Calculated properties

Formula  Space group  System  Functional  Remark  Result
Co(CH2CHCH2)(CO)3* + H* → Co(CO)3* + CH3CHCH2* step on the (0001) surface of Co  -  -  RPBE//rev-vdW-DF2  this method puts whole depositions too far uphill; a ligand is bound by another atom than usual  ΔE of reaction with adsorbates at infinite separation -0.39 eV
InGaZnO4  No. 10  pair made of substitutional Hf on the In site and a vacant Ga site, ordered cation arrangement, In site with 6 O at 2.19 Å on average, magnetization 0 μB in charge state +2, 1 μB in charge state +1, metastable geometry in both charge states +2 and +1  HISS + one-dimensional multiphonon theory with HSE06 coupling  the same atoms are lower as another defect; the spin is unsure; may be a broken-symmetry spin state; an unsure charge correction; from an extrapolated curve; other routes probably dominate; depends on where the coupling is taken; such values missed their lab check badly, and real capture can be far faster  direct MPE electron capture cross section at 300 K (initial charge +2) 2e-19 cm²
amorphous ternary oxide containing indium and zinc in a mole ratio of 5 to 1  -  H atom (neighbours In at 1.91 Å (which has 5 O), In at 1.98 Å (5 O); nearest O at 2.52 and 2.63 Å) at an O vacancy holding one H (charge -1; as H on metal; the missing O was bonded to 3 In; nearest metals In at 1.8 Å, In at 2.1 Å, In at 2.4 Å, In at 3.4 Å and In at 3.6 Å)  HSE06 on r2SCAN geometries  such values missed their lab check, which had only other elements; a learned potential made the glass; it may ionize in a larger cell; metals trap two of the electrons, and in HSE06 such forms are almost never as stable as charge +1  quadrupolar coupling C_Q(²H) 0.057 MHz; asymmetry ηQ of the quadrupole coupling tensor 0.06
amorphous In-Ga-Zn oxide (In:Ga:Zn = 2:3:1)  -  Zn atom (neighbours O at 1.92, 1.95, 2.15 and 2.44 Å; H at 1.65 Å; nearest metal In at 3.03 Å; 1.65 Å from the defect) at interstitial H (charge -1; as H on metal; nearest metals Zn at 1.6 Å, Ga at 1.7 Å, Ga at 3.2 Å, Ga at 3.5 Å and Zn at 3.6 Å)  HSE06 on r2SCAN geometries  such values missed their lab check; a learned potential made the glass; usually not the lowest form at this charge; the sign means little, as η is near 1  C_Q(⁶⁷Zn) 27.5 MHz; asymmetry ηQ of the quadrupole coupling tensor 0.92
SiC  F-43m  F on C's site at the Si core of the Lomer edge dislocation, Burgers vector 1/2⟨110⟩, line along ⟨110⟩, glide plane (001), core structure: 5/7 ring, one defect per 12.3 Å of line  r2SCAN  an electronic state is unsure; the crystal between the cell's cores is strongly sheared  shortest interatomic distance from F in the bulk crystal (charge state +2) 1.79 Å; q_Löwdin(F), bulk, defect charge +2 -0.43 e; Hirshfeld μ(F), bulk site, charge state +2 0.05 μB
single interstitial Mo atom in a-AlN  -  cell average, taking the minimum-energy configuration from each cell  PBEsol on r2SCAN geometries  not checked against measurements; a learned potential made the glass; charge or spin leaves the guest in some cells  (1+/0) charge transition level above the VBM 1.65 eV
CuAu-I ordered InGaAs2  -  pair made of substitutional Zn on the Ga site and a vacant As site, chemically ordered alloy, most stable configuration at every charge state  HSE06  not checked against measurements  (2+/0) charge transition level above the VBM 0.07 eV; pressure coefficient of ε(+2/0) − EV -110 meV/GPa; pressure derivative of the (+2/0) level depth below the conduction-band minimum 214 meV/GPa
a-In–Ga–Zn–O with cation ratio In:Ga:Zn = 1:1:4  -  O atom (bonded to 1 In and 2 Zn; 3.01 Å from the defect) at an O vacancy holding two H (charge 0; as two H on metals; the missing O was bonded to 1 In, 1 Ga and 2 Zn; nearest metals Ga at 1.8 Å, Zn at 2.1 Å, In at 2.4 Å, Zn at 2.6 Å and Ga at 3.3 Å)  r2SCAN  such values missed their lab check; a learned potential made the glass  C_Q (e²qQ/h) of ¹⁷O 5.58 MHz; asymmetry ηQ of the quadrupole coupling tensor 0.60
diamond cubic Si  Fd-3m  Bi on Si's site next to Te on Si's site, net spin 1 μB at charge +2 and 0 μB at charge +1  r2SCAN  one charge is never the lowest (negative U); it has rearranged away from the named sites; the pair isn't bound at some charges; one charge would lose its carrier to a band; such barriers missed their lab check, and real ones can be far lower  classical hole trapping barrier from configuration-coordinate potential energy curves, defect charge +1 before capture 0.17 eV
Si-Si oxidation in the SiH2(SiH3)-SiH3 silicon cluster model by H2O2(aq)  -  4 extra explicit H2O, [etchant] = 1 M, multistep oxidation pathway  DLPNO-CCSD(T)/CBS//B3LYP-D4 plus ωB97M-V/SMD solvation  this method missed its lab check  Gibbs free energy barrier at 25 °C (largest rise from the reactants or any preceding minimum) 124.4 kJ/mol; log10 of the Eyring rate constant per bond (s⁻¹) at 25 °C and 1 M etchant -9.0
GaSb (F-43m) with C on 1.56% of the Sb sites (2.7×10²⁰ cm⁻³)  -  periodic array of neutral dopants, at the undoped r2SCAN+rVV10 lattice, no spin-orbit coupling  LAK on r2SCAN geometries  not checked against measurements  Fermi energy below the valence band edge for jellium doping of the pure host to the same hole density 0.164 eV
wurtzite AlN alloyed with Ca and Ti at 8.33% and 8.33% of the cation sites, respectively  -  (0001) film, -1% biaxial strain, one Al40Ca4Ti4N48 SQS, lowest-barrier unconstrained switching path found, 48 f.u.  HSE06 on r2SCAN+rVV10 geometries  not checked against measurements  switching barrier Eb 82.3 meV per formula unit
ZrSi2  No. 63  S diffusing interstitially, between jumps S replaces a lattice Si and forces it out, taken at the rate-limiting saddle for 3D migration, where S adjoins 2 Si and 4 Zr and host Si lies off the regular sites  r2SCAN  -  shortest S-Si interatomic distance 2.10 Å; shortest S-Zr interatomic distance 2.58 Å; off-centre distance of sulfur from the closest ideal silicon site (vacated) 1.02 Å; S hop length 2.66 Å
the reaction Cu(Me-amd)* → Cu* + Me-amd* on Al-terminated θ-CuAl2(001) precovered with 2.2 Me-amd per nm²  -  1.83 nm² cell, Me-amd: N,N'-dimethylacetamidinate  harmonic transition-state theory on RPBE//rev-vdW-DF2  the surface itself rearranges; it may split as it lands; the layer has a lower arrangement that the search missed; the saddle has no imaginary mode on a rigid slab; may be too fast, as any rise to the separated fragments isn't counted  200 °C forward rate constant, log10(k/s⁻¹) 13.0; 300 °C forward rate constant, log10(k/s⁻¹) 13.1; 400 °C forward rate constant, log10(k/s⁻¹) 13.1
monoclinic ZrO2  P21/c  Al on Zr's site next to Ge on Zr's site, in its lowest form at each charge  r2SCAN  not checked against measurements  lowest principal value of the elastic dipole tensor for q = -3, EF = E_VBM (positive = expansive) -6.7 eV; elastic dipole tensor, middle principal component, q = -3, EF at VBM, positive if the defect expands the lattice 7.3 eV; P_max(q = -3, EF = E_VBM), largest eigenvalue of the elastic dipole tensor (positive = expansion) 19.9 eV
CO2* → CO* + O* on Rh(211) with 7.5 × 10¹⁴ O atoms/cm² present beforehand  -  1.07 nm² of surface per periodic cell  RPBE//rev-vdW-DF2  not checked against measurements  ΔE of reaction with adsorbates at infinite separation 0.89 eV
SiH2N(CH3)2–H bond-breaking step SiH3N(CH3)2* → SiH2N(CH3)2* + H* on Si-terminated NiSi2(111) with 7.8 CO nm⁻² preadsorbed  -  1.15 nm² of surface per periodic cell  harmonic transition-state theory on r2SCAN+rVV10//rev-vdW-DF2  the same calculation in rev-vdW-DF2 missed its lab check on clean surfaces' barriers; the layer has a lower arrangement that the search missed; the layer is metastable; any barrier to entering the layer is left out; may be too fast, as any rise to the separated fragments isn't counted  log10(sr) at 300 °C, with sr the reactive sticking coefficient without blocking by the layer -6.5
cyclo[CH(SiI2)CHCHCHCH]* → (Cp)* + SiI2* on the Sc/Si-terminated ScSi(010) surface (axes c < a < b)  -  -  RPBE//rev-vdW-DF2  a reactant or product has no intact minimum; further bonds break past the saddle  forward barrier Ea,fwd, referenced to the adsorbed reactant 0.34 eV
fluorinated monoclinic HfO2(-111), with 18.3 F per nm²  -  one impact of a neutral 75 eV Ar atom, incident along the normal, aimed at a point 0.1 Å from the highest Hf atom, on a line that passes 0.54 Å from F 1.8 Å above the top and 0.10 Å from Hf at the top, slab at 0 K, at the moment of the greatest force on the projectile  PBEsol on r2SCAN geometries  not checked against measurements; one trajectory, not a mean  potential energy relative to the slab at rest and the projectile at infinity 21.35 eV
amorphous In-Ga-Zn oxide (In:Ga:Zn = 4:2:3)  -  O atom (neighbours Ga at 1.87 Å (which has 4 O), Ga at 1.88 Å (2 O), Zn at 1.98 Å (4 O); 2.81 Å from the defect) at an O vacancy with one H 2.8 Å away (charge 0; as H on metal; the missing O was bonded to 2 In and 1 Ga; the metals nearest to the vacant site are Ga at 1.8 Å, Ga at 2.3 Å, In at 2.4 Å, Zn at 2.5 Å and In at 2.9 Å)  r2SCAN  not checked against measurements; a learned potential made the glass; it may ionize in a larger cell; this form is never the stable one in HSE06  oxygen-17 isotropic hyperfine coupling (HFC) -57.1 MHz; oxygen-17 principal hyperfine parameter A of smallest magnitude -48.0 MHz; principal value of A(¹⁷O) with the second-largest magnitude -48.5 MHz; ¹⁷O hyperfine principal value (largest in magnitude) -74.9 MHz
Σ17 (530)[001] symmetric tilt boundary in bcc tungsten containing oxygen impurities  -  interstitial occupancy, solute areal density of 1.14×10¹⁴ cm⁻²  r2SCAN  the solute changed the boundary's structure  nearest-neighbor O-W distance (shortest) 2.05 Å; Bader charge of the O solute -1.27 e; dilation normal to the GB plane relative to the clean GB 0.06 Å
O vacancy with added H and F near the interface of SiO2 on the polar faces of 4H-SiC  -  0.9 Å deep in amorphous SiO2 measured from interface 1, SiO2 on the (0001) Si face of 4H-SiC  HSE06  one site in one model  M_tot (spin) for charge state +2 0.00 μB
a-In–Ga–Zn–O with cation ratio In:Ga:Zn = 1:3:2  -  O atom (bonded to 2 Ga and 1 Zn; 3.72 Å from the defect) at interstitial H (charge +1; as a hydroxyl; nearest metals Ga at 2.4 Å, Zn at 2.6 Å, In at 3.0 Å, Ga at 3.1 Å and Zn at 3.3 Å)  HSE06 on r2SCAN geometries  such values missed their lab check; a learned potential made the glass  C_Q (e²qQ/h) of ¹⁷O 4.10 MHz
amorphous SiO2 with a free OH coverage of 1.4 per nm²  -  ligand transfer O* + Hacnac → O-H* + acnac* (acnac = 4-iminopent-2-en-2-olate), which hands acnac to a top Si atom (originally bonded to 4 O), simulation cell with a 1.45 nm² cross-section parallel to the surface  RPBE//r2SCAN+rVV10  not checked against measurements; another Si also takes a fifth neighbour, which the equation doesn't show; one patch of a glass that a learned potential made; the site is in a strained three-membered ring; the surface is metastable, as it has a lower form  binding energy of the reactant on the surface before reaction (negative if bound) -0.90 eV; reaction energy from the separated reactants to the product 0.26 eV
the gas-phase reaction Ru(cyclo[CHCHCHCHN])(EtCp) + C6H5OH → Ru(OC6H5)(cyclo[CHCHCHCHN]) + EtCpH  -  second reactant: a molecular model of a phenolic hydroxyl; surface modeled: an oxidised carbon mask, or a resist; EtCpH: 1-ethylcyclopentadiene  ωB97M-V//ωB97X-D3(BJ)  -  Eckart tunnelling correction κ for the highest-energy TS at 100 °C 1; Eckart tunnelling correction κ for the highest-energy TS at 200 °C 1; Eckart tunnelling correction κ for the highest-energy TS at 300 °C 1; Eckart tunnelling correction κ for the highest-energy TS at 400 °C 1
a bilayer of MoSiGeN4 (N-Si-N-Mo-N-Ge-N from the bottom) on MoSi2N4 sliding from AbBcBbA BaAcAaB to AbBcBbA CbBaBbC stacking  -  sites lettered from the bottom, anions in capitals, strained to a common lattice  LDA  not checked against measurements  lattice constant 2.902 Å; change in electrostatic potential difference across the slab (vacuum above minus vacuum below) -0.8 mV; switchable 2D polarization (half the absolute change in out-of-plane dipole moment per unit area) 0.003 pC/m; sliding barrier (out of AbBcBbA BaAcAaB stacking) 44.13 meV per unit cell; sliding barrier per area (out of AbBcBbA BaAcAaB stacking) 6.050 meV/Å²; sliding barrier (out of AbBcBbA CbBaBbC stacking) 0.19 meV per unit cell
a-In–Ga–Zn–O with cation ratio In:Ga:Zn = 2:1:2  -  H atom (neighbours Zn at 1.69 Å (which has 2 O), In at 1.82 Å (4 O); nearest O at 2.58 and 2.73 Å) at an O vacancy with one H 2.2 Å away (charge -1; as H on metal; the missing O was bonded to 2 In and 1 Zn; the metals nearest to the vacant site are Zn at 1.7 Å, In at 2.0 Å, In at 2.4 Å, Zn at 2.9 Å and Ga at 3.5 Å)  r2SCAN  such values missed their lab check, which had only other elements; a learned potential made the glass; metals trap two of the electrons, and in HSE06 such forms are almost never as stable as charge +1  quadrupolar coupling C_Q(²H) 0.063 MHz; asymmetry ηQ of the quadrupole coupling tensor 0.42
O diffusion along the Σ5(210)[001] STGB in fcc Ag  -  -  r2SCAN  this method missed its lab check  segregation energy referenced to the solute's lowest-energy site in bulk Ag (negative values favor segregation) -0.57 eV
bare (0001)-oriented slab of hexagonal La2O3  -  C atom (bonded to O and Mo, and to La of the surface) of intact adsorbed Mo(CO)6, surface coverage 0.83 nm⁻²  r2SCAN on r2SCAN+rVV10 geometries  a bond of the surface opens  Bader effective charge of carbon in the ground state 0.72 e
amorphous In-Zn oxide (In:Zn = 1:2)  -  O atom (bonded to 4 Zn; 3.22 Å from the defect) at interstitial H (charge -1; as a hydroxyl; nearest metals Zn at 2.5 Å, Zn at 2.5 Å, In at 2.7 Å, In at 2.9 Å and Zn at 3.0 Å)  HSE06 on r2SCAN geometries  such values missed their lab check; a learned potential made the glass; it may ionize in a larger cell; metals trap two of the electrons, and in HSE06 such forms are almost never as stable as charge +1; includes a lasting rearrangement of the glass  C_Q (e²qQ/h) of ¹⁷O 2.68 MHz
layered hexagonal phase of GaN containing strontium at 25% and titanium at 25% of the cation sites, constrained to stay flat  -  0 GPa, Ga24Sr12Ti12N48 quasirandom supercell, single configuration  r2SCAN  not checked against measurements  unit-cell parameter a 3.571 Å; unit-cell dimension along the c axis 4.930 Å
CH3 adsorbed on Si-terminated tetragonal MoSi2(112) precovered with 1.8 C6H6 per nm²  -  1.65 nm² cell  rev-vdW-DF2  an adsorbed state may be short-lived  net adsorbate charge (Bader partitioning of the electron density) -0.65 e; ΔΦ_ads -0.01 eV; top harmonic vibrational frequency of the adsorbed species 3017 cm-1